First-principles data

C atom in an interstitial position near the boundary between nitrided SiO2 and 4H-SiC polar faces, 0.4 Å into the 4H-SiC from interface 1, the Si face, (0001), of 4H-SiC against nitrided SiO2, bonded to 4 Si at charge +2, bonded to 4 Si at charge -2 by HISS (remark: one site in one model; the defect moves or rebonds away from this site; a charge may be bound only by the small cell; its depth differs with its charge; the same calculation in HSE06 missed its lab check) -> +2/+1 CTL referenced to the 4H-SiC VBM 0.82 eV
C interstitial near the Al2O3/4H-SiC(0001) interface, 3.6 Å into the 4H-SiC from interface 2, the C face, (000-1), of 4H-SiC against Al2O3, bonded to 1 C + 3 Si at charge +2, bonded to 1 C + 3 Si at charge -2 by hybrid DFT (HSE06) (remark: one site in one model; a metastable level; includes a wider rearrangement of the stack; not converged with the cell's size; this method missed its lab check) -> +2/+1 CTL referenced to the 4H-SiC VBM 1.27 eV, depth of the +2/+1 charge transition level below the conduction band edge of 4H-SiC 1.86 eV, (+2/+1) charge transition level above the VBM of amorphous Al2O3 3.79 eV, CTL (+2/+1) depth below the a-Al2O3 CBM 1.64 eV, +1/0 CTL referenced to the 4H-SiC VBM 0.87 eV, depth of the +1/0 charge transition level below the conduction band edge of 4H-SiC 2.27 eV